Simulation summary

According to GGA-PBEsol, BaMgTe$_{4}$ (#14) has a calculated E$_{g}$ (direct) of 1.162 eV.
At the PBE+D3 level, MgZnO$_{2}$ (#65) (+0.8% biaxial strain in the (001) plane) (remark: without LO-TO splitting) shows a top zone-centre optical mode of 585 cm^-1.